First-principles data

At the rev-vdW-DF2 level, Sn4Sb3 (space group R-3m, rhombohedral) shows a theoretical density of 6.68 g/cm³, an energy above the convex hull of competing phases of -14 meV per atom and an electronic density of states at the Fermi level N(EF) of 0.34 per eV per atom. According to r2SCAN, Sr2Ru3O8 (space group C2/m, monoclinic) has a theoretical density of 5.60 g/cm³, an energy above the convex hull of competing phases of 39 meV per atom and a cohesive energy per atom of 5.29 eV per atom. At the r2SCAN+U level, Mn3Ga2O8 (space group C2/m) shows a theoretical density of 5.19 g/cm³ and an energy above the convex hull of competing phases of 71 meV per atom. At the PBEsol level, Na2Sr2Ag15 (space group R-3m) shows a theoretical density of 8.10 g/cm³, an energy above the convex hull of competing phases of 6 meV per atom and an electronic density of states at the Fermi level N(EF) of 0.28 per eV per atom. According to r2SCAN, B2 ScCo has a theoretical density of 5.58 g/cm³, an energy above the convex hull of competing phases of -78 meV per atom, a cohesive energy per atom of 4.67 eV per atom and an electronic density of states at the Fermi level N(EF) of 0.29 per eV per atom. At the PBEsol level, Ni5Ge3 (space group C2/c, monoclinic) shows a theoretical density of 8.86 g/cm³, an energy above the convex hull of competing phases of -5 meV per atom and an electronic density of states at the Fermi level N(EF) of 0.61 per eV per atom. At the r2SCAN level, Yb2(CN2)3 (space group R-3c, rhombohedral) shows a theoretical density of 4.56 g/cm³, an energy above the convex hull of competing phases of -36 meV per atom and a cohesive energy per atom of 5.80 eV per atom. At the r2SCAN level, MnFeAs (space group P-62m, hexagonal) shows a theoretical density of 7.26 g/cm³, an energy above the convex hull of competing phases of 91 meV per atom, a cohesive energy per atom of 3.79 eV per atom and an electronic density of states at the Fermi level N(EF) of 0.40 per eV per atom. According to r2SCAN+rVV10, In5As3Se3 (space group Cm, monoclinic) has a theoretical density of 5.46 g/cm³, an energy above the convex hull of competing phases of 6 meV per atom and a cohesive energy per atom of 3.27 eV per atom. According to r2SCAN+U, Pb2V3O9 (space group Cc, monoclinic) has a theoretical density of 6.17 g/cm³ and an energy above the convex hull of competing phases of 5 meV per atom. According to vdW-DF3-opt2, layered perovskite strontium orthotitanate has a theoretical density of 5.03 g/cm³ and an energy above the convex hull of competing phases of -10 meV per atom. Measurements on it find a density of 4.7 g/cm³. According to r2SCAN, Ti2WGa (space group P4/mmm) has a theoretical density of 9.18 g/cm³, an energy above the convex hull of competing phases of 21 meV per atom, a cohesive energy per atom of 5.39 eV per atom and an electronic density of states at the Fermi level N(EF) of 0.52 per eV per atom. According to r2SCAN+rVV10, PdPb2 (space group I4/mcm, tetragonal) has a theoretical density of 12.45 g/cm³, an energy above the convex hull of competing phases of -12 meV per atom, a cohesive energy per atom of 3.78 eV per atom and an electronic density of states at the Fermi level N(EF) of 0.49 per eV per atom. According to r2SCAN, Ca3AlN3 (space group P2_1/c, monoclinic) has a theoretical density of 3.09 g/cm³, an energy above the convex hull of competing phases of -8 meV per atom and a cohesive energy per atom of 4.67 eV per atom. When Ca3AlN3 (P21/c) is measured, the density is 2.993 g/cm³ (monoclinic, single crystal, calculated from X-ray cell). According to r2SCAN, Th2Au3Al4Si2 (space group Cmmm, orthorhombic) has a theoretical density of 9.36 g/cm³, an energy above the convex hull of competing phases of -33 meV per atom, a cohesive energy per atom of 4.90 eV per atom and an electronic density of states at the Fermi level N(EF) of 0.22 per eV per atom. At the r2SCAN+rVV10 level, Sr(SH)I (space group P6_3mc, hexagonal) shows a theoretical density of 3.51 g/cm³, an energy above the convex hull of competing phases of -3 meV per atom and a cohesive energy per atom of 3.63 eV per atom. According to r2SCAN, Hf2ZnC (space group Cmcm, orthorhombic) has a theoretical density of 11.54 g/cm³, an energy above the convex hull of competing phases of 16 meV per atom and an electronic density of states at the Fermi level N(EF) of 0.36 per eV per atom. According to r2SCAN+rVV10, thallium gallium diselenide (space group I4/mcm, tetragonal) has a theoretical density of 6.94 g/cm³, an energy above the convex hull of competing phases of -81 meV per atom and a cohesive energy per atom of 3.37 eV per atom. In the lab, it shows a density of 6.72 g/cm³ (TlSe type, high-pressure form II, directly measured density). According to r2SCAN, Nb4SiC3 (space group P63/mmc) has a theoretical density of 7.18 g/cm³, an energy above the convex hull of competing phases of 57 meV per atom, a cohesive energy per atom of 7.26 eV per atom and an electronic density of states at the Fermi level N(EF) of 0.44 per eV per atom. At the r2SCAN level, AgTaO3 (space group Pm-3m) shows a theoretical density of 9.02 g/cm³, an energy above the convex hull of competing phases of 17 meV per atom and a cohesive energy per atom of 6.08 eV per atom. As measured, AgTaO3 (perovskite type) has a density of 9.244 g/cm³ (X-ray cell volume). According to r2SCAN, spinel cobalt manganite has a theoretical density of 5.18 g/cm³, an energy above the convex hull of competing phases of -7 meV per atom and a cohesive energy per atom of 5.06 eV per atom. According to r2SCAN, Sc2InN (space group P63/mmc) has a theoretical density of 5.29 g/cm³, an energy above the convex hull of competing phases of 39 meV per atom and an electronic density of states at the Fermi level N(EF) of 0.54 per eV per atom. At the r2SCAN+U level, stranskiite (CuZn2(AsO4)2) shows a theoretical density of 5.03 g/cm³ and an energy above the convex hull of competing phases of -16 meV per atom. In the lab, CuZn2(AsO4)2 (P-1) shows a density of 5.23 g/cm³ (stranskiite, printed as specific gravity). According to r2SCAN+rVV10, Ni2N (space group P4/mmm) has a theoretical density of 7.86 g/cm³, an energy above the convex hull of competing phases of 68 meV per atom, a cohesive energy per atom of 4.82 eV per atom and an electronic density of states at the Fermi level N(EF) of 0.66 per eV per atom. At the r2SCAN level, La3GaOS5 (space group Pnma, orthorhombic) shows a theoretical density of 5.00 g/cm³, an energy above the convex hull of competing phases of -10 meV per atom and a cohesive energy per atom of 5.58 eV per atom. According to r2SCAN, Cd2GeS4 (space group I-42m, tetragonal) has a theoretical density of 3.98 g/cm³, an energy above the convex hull of competing phases of -4 meV per atom and a cohesive energy per atom of 3.17 eV per atom. According to r2SCAN, InAlTe3 (space group Cc) has a theoretical density of 4.98 g/cm³, an energy above the convex hull of competing phases of 4 meV per atom and a cohesive energy per atom of 3.06 eV per atom. According to rev-vdW-DF2, PdTeCl2 (space group P-1, triclinic) has a theoretical density of 5.28 g/cm³ and an energy above the convex hull of competing phases of -10 meV per atom. According to r2SCAN, Ca2VN3 (space group C2/c, monoclinic) has a theoretical density of 3.43 g/cm³, an energy above the convex hull of competing phases of -144 meV per atom and a cohesive energy per atom of 5.28 eV per atom. At the r2SCAN+rVV10 level, Ag2InGaS4 (space group I-4, tetragonal) shows a theoretical density of 4.83 g/cm³, an energy above the convex hull of competing phases of 0 meV per atom and a cohesive energy per atom of 3.63 eV per atom. At the r2SCAN level, Zr4NiZn (space group P4/mmm) shows a theoretical density of 6.98 g/cm³, an energy above the convex hull of competing phases of 31 meV per atom, a cohesive energy per atom of 5.04 eV per atom and an electronic density of states at the Fermi level N(EF) of 0.64 per eV per atom. According to r2SCAN, La(CN2)Br (space group P2_1/m, monoclinic) has a theoretical density of 5.05 g/cm³, an energy above the convex hull of competing phases of -32 meV per atom and a cohesive energy per atom of 5.81 eV per atom.